Simulation summary

(100) BaNi₂Ga₂ surface (I4/mmm), 6.2 Å film by PBEsol -> specific surface energy 0.96 J/m2
(100) PtCu₃ surface (I4/mmm), 3.7 Å film by r²SCAN -> electronic density of states near the Fermi level (within about 0.2 eV) 0.461 states/eV per atom
Mg₃V₂O₈ (magnesium orthovanadate) (Cmce), titanium incorporated on the vanadium sublattice (Ti_V), 1 in 4 by HSE03 -> calculated widest band gap in the vicinity of the Fermi level 3.547 eV, calculated E_LUMO − E_HOMO 0.074 eV, net spin magnetization integrated over the cell 1 μB, highest spin magnetic moment among all atomic sites 0.360 μB; vs measured: undoped Mg3V2O8 (Cmce): optical gap = 3.85 eV (fundamental absorption boundary, optical absorption)
Mo₂CrWMn₂Al₂ (P-4m2) by PBEsol -> theoretical density 9.123 g cm⁻³, mean NN distance 2.580 Å, average distance between Cr and its 8 nearest neighbours 2.564 Å, average distance between W and its 8 nearest neighbours 2.627 Å
YScO3 (Pnma), Ti substituting for Sc, 1 in 8 by r²SCAN+D3(BJ)-ATM -> calculated widest band gap in the vicinity of the Fermi level 3.465 eV, calculated E_LUMO − E_HOMO 0.746 eV; vs measured: YScO3 (amorphous): band gap = 6.0 eV (film)
BaCaMgAu₂ (I-4m2), neutral missing calcium atom (VCa), 25-atom cell, from the pure elements by LDA (remark: doubtful: it includes the strain energy of another functional's geometry) -> formation enthalpy 2.18 eV
GaGeSb (P-3m1), neutral missing antimony atom (VSb), 24-atom cell by PBEsol -> electronic density of states near the Fermi level (within about 0.4 eV) 0.166 states/eV per atom
A15 chromium metal, substitutional vanadium (14-fold site), 1 in 32 by r²SCAN-L -> ΔE_sub -0.12 eV
(010) Zr₂CoS₄ surface (Cm), 8.9 Å film by HSE06 (remark: doubtful: it includes the strain energy of another functional's geometry) -> specific surface energy 0.69 J/m2
VSnS₄ (C2/m), 2D slab, 1 layer by r²SCAN+D3(BJ) (remark: doubtful) -> vacuum work function 6.31 eV
MgLaIrGe2 (I-4m2), (100) surface, 6.2 Å film by optB86b-vdW -> vacuum work function 3.79 eV
Fe₂Co₃Ni₂, (100) slab, about 8 Å thick (on the ordered crystal's own axes), with Mn for the outermost Fe by HSEsol -> net magnetization 2.10 Bohr magnetons per atom
In8Te2Se3S3 (Pm) by DD-r²SCANH -> calculated widest band gap in the vicinity of the Fermi level 1.592 eV, calculated E_LUMO − E_HOMO 1.592 eV
Bi₂O₂Te (bismuth oxytelluride) (I4/mmm), cobalt incorporated on the bismuth sublattice (CoBi), 1 in 10 by HISS -> net spin magnetization integrated over the cell 3.777 μB, highest spin magnetic moment among all atomic sites 2.650 μB
Sr3AsSb (Pmmn), (100) surface, 4.7 Å film by r²SCAN -> electron affinity 2.47 eV
K₄AuBr₂Cl (P2/m) by HSE06 -> calculated bandgap energy 3.85 eV
(010) HfAuN surface (Pmmn), 10.1 Å film by r²SCAN -> vacuum work function 3.99 eV
LiAgPbMnCl₆ (R3) by r²SCAN -> compression modulus 29 GPa
(101) Hf₂TiGe₂ surface (P4/mbm), 9.8 Å film by HISS -> calculated bandgap energy 0.00 eV
AgCu₇ (Fmmm), lithium incorporated on the silver sublattice (LiAg), 1 in 4 by r²SCAN -> electronic density of states near the Fermi level (within about 0.4 eV) 0.286 states/eV per atom
TaPd₆Cu₅, (010) slab, about 12 Å thick ({110} on the underlying tetragonal axes) by OFR2 -> electronic density of states near the Fermi level (within about 0.2 eV) 0.327 states/eV per atom
BaAu3Ga2 (P6/mmm), Pt substituting for Au, 1 in 18 by PET-OMAD-S (machine-learned potential) -> ΔE_sub -0.51 eV
InGeTe3 (P-31m) by vdW-DF-cx -> formation enthalpy -0.18 eV atom⁻¹
(100) Fr₄TlBr₅ surface (I4), 11.3 Å film by PBEsol -> electron affinity 1.44 eV